At the DFT (r2SCAN) level, the V_Ti–Cl complex in TiAlN2 (I41/amd, tetragonal) (Cl next to 6 N, 3 Ti and 1 Al, with one Al shifted from its own site onto an Ti site) shows a shortest Cl-N distance of 2.19 Å, a shortest Cl-Ti distance of 2.32 Å, a shortest Cl-Al distance of 2.67 Å and a distance of Cl from the nearest ideal Al site (a vacated one) of 0.52 Å.